Simulation summary

compound	symmetry	functional	remark	electronic density of states near the Fermi level (within about 0.2 eV) [states/eV per atom]	average Fermi velocity [10⁵ m/s]
Ba2SiAl	R3m	HSE06	doubtful: the cell's symmetry or starting geometry may have kept it from a lower structure	0.863	3.880